First-principles data

| compound | symmetry | functional | theoretical min. direct gap [eV] |
|---|---|---|---|
| CdSiPSb | I212121 | HSE06 | 1.096 |